InSb5Te9 in P31m, no. 157 by rev-vdW-DF2 => E_mix (ref. Sb2Te3 and In2Te3, both P-3m1) -4.919 meV/atom